{"formula": "NbVC2 (niobium vanadium carbide)", "sg": "No. 59", "case": "4/4 superlattice", "xc": "rMS-RPBEl", "formation energy from the elements [eV atom⁻¹]": -0.48}